DFT results

- Al₂CaPt (Cmcm, #63): DFT (r2SCAN) V/N 20 Å^3/atom